DFT results

At the DFT (r2SCAN) level, MnTi₃N₄ [I4/mmm] shows a ΔH_f of -1.59 eV atom⁻¹.
At the r²SCAN+rVV10 with HSE06 band edges level, Nb(110) deposited on β-gallia-type Al₂O₃(100) shows a Schottky barrier height for electrons of 2.00 eV.